Computed values

Calculations on a (100) slab of Zr-Pd-Zn compound ZrPd2Zn2 (thickness ≈ 11 Å, indices referred to the ordered cell, Ni substituted for the outermost Pd) with DFT-PBEsol yield a density of states N(E) averaged over approximately EF ± 0.2 eV of 0.722 states/eV per atom.
Calculations on a (001) film of BaMg2Au (about 13 Å thick (on the ordered crystal's own axes), with Cd for the outermost Mg) with HSEsol yield a density of states N(E) averaged over approximately EF ± 0.2 eV of 0.508 states/eV per atom.
With r²SCAN+rVV10, we obtain for the (010) facet of Y3GaSe2 (yttrium gallium selenide) [Immm] (8.6 Å thick) a density of states N(E) averaged over approximately EF ± 0.2 eV of 0.343 states/eV per atom.
With DFT-HSE06, we obtain for the (001) facet of YHfSb (yttrium hafnium antimonide) [P4/nmm] (8.1 Å thick) (remark: doubtful) a density of states N(E) averaged over approximately EF ± 0.2 eV of 0.458 states/eV per atom.
Calculations on the (11-20) surface of SrCaAu2Zn2 [P-3m1] (11.3 Å film) with DFT-PBEsol yield a density of states N(E) averaged over approximately EF ± 0.2 eV of 0.552 states/eV per atom.
Calculations on the (010) facet of Ti-Mo-Co compound Ti6MoCo5 [Cmmm] (18.8 Å thick) with HISS yield a density of states N(E) averaged over approximately EF ± 0.2 eV of 0.438 states/eV per atom.
Calculations on the (100) facet of Mg-In-Sn compound Mg7InSn2 [I4/mmm] (4.8 Å thick) with MS-B86bl yield a density of states N(E) averaged over approximately EF ± 0.2 eV of 0.489 states/eV per atom.
Calculations on the (100) surface of Ag8In [I4/mmm] (13.0 Å film) with DFT-HSE06 yield a density of states N(E) averaged over approximately EF ± 0.2 eV of 0.255 states/eV per atom.
Calculations on the (100) surface of Ni2Si [P4/nmm] (5.1 Å film) with MS1 yield a density of states N(E) averaged over approximately EF ± 0.2 eV of 0.403 states/eV per atom.
Calculations on the (010) surface of CuGe2As3 [Imm2] (17.7 Å film) with DFT-r2SCAN yield a density of states N(E) averaged over approximately EF ± 0.2 eV of 0.160 states/eV per atom.
Calculations on the (111) facet of Rh-Pt compound RhPt3 [Pm-3m] (4.5 Å thick) with DFT-PBEsol (remark: doubtful) yield a density of states N(E) averaged over approximately EF ± 0.2 eV of 2.209 states/eV per atom.
With DFT (LDA), we obtain for the (010) facet of Hf3Rh2CuGaAl2 [Amm2] (18.5 Å thick) (remark: doubtful) a density of states N(E) averaged over approximately EF ± 0.2 eV of 0.487 states/eV per atom.
Calculations on the (10-10) surface of Sc3Ru3BP2 [P-62m] (22.6 Å film) with DFT-PBEsol yield a density of states N(E) averaged over approximately EF ± 0.2 eV of 0.350 states/eV per atom.
Calculations on the (001) facet of VW2Si6 (vanadium tungsten silicide) [C222] (12.9 Å thick) with TASK yield a density of states N(E) averaged over approximately EF ± 0.2 eV of 0.362 states/eV per atom.
Calculations on Sc5Sb4S [I4/mmm] with optB88-vdW yield a density of states N(E) averaged over approximately EF ± 0.2 eV of 0.289 states/eV per atom.
Calculations on the (0001) facet of Mg-Zn compound Mg4Zn3 [P63/m] (6.9 Å thick) with DFT-PBEsol yield a density of states N(E) averaged over approximately EF ± 0.2 eV of 0.393 states/eV per atom.